At the RPBE//rev-vdW-DF2 level, the reaction CH3C(O)N* + O* → CH2C(O)N* + OH* on Cu(111) shows a transition-state energy relative to the separately adsorbed reactants of 1.30 eV.
According to RPBE//rev-vdW-DF2, the elementary step Rh(acac)2* + H* → Rh(acac)* + acacH* over Rh(211) (Hacac: acetylacetone (enol), acac: acetylacetonate) (remark: only an estimate, as no saddle converged) has a transition-state energy relative to the separately adsorbed reactants of 1.61 eV.
At the optB88-vdW//rev-vdW-DF2 level, CH3C(CH2)C(C)CH2* + O* -> CH2C(C)C(CH2)CH2* + OH* on Ru (10-15) (remark: the same calculation in rev-vdW-DF2 missed its lab check; the barrier may be too low, as DFT didn't follow the whole path) shows a transition-state energy relative to the separately adsorbed reactants of 1.70 eV.
According to RPBE//rev-vdW-DF2, the reaction ScCl2* + H* → ScCl* + HCl* on Al/Sc-terminated Al3Sc(111) (remark: only an estimate, as no saddle converged) has a transition-state energy relative to the separately adsorbed reactants of 2.53 eV.